First-principles data

Compound  Space group  Functional  Result
Cu8Bi  P-1  DFT-r2SCAN  formation energy from the elements 0.03 eV/atom
ScGeS3  R-3  DFT-HSE06  calculated E_gap 1.99 eV